First-principles data

TaSn (P6/mmm) / PET-OMat-S (machine-learned potential) / V/N 23.4 Å³/atom
trigonal Mo3NbTa2C3 (No. 156) / GGA-PBEsol / V/N 12.9 Å³/atom